DFT results

PBEsol on HSE06 geometries predicts that a Na–vacancy defect pair (Na_Mg–v_O) in rock-salt magnesia (charge 0, spin 1/2, about C4v symmetry, nucleus: Na with 5 O at 2.21 to 2.22 Å, part of the defect, 4.27 Å from the atom with the most spin) (remark: the isotropic part lacks core polarization) has a ²³Na isotropic hyperfine coupling constant of 44.2 MHz and a ²³Na dipolar hyperfine coupling T (A∥ = a_iso + 2T) of 6.29 MHz.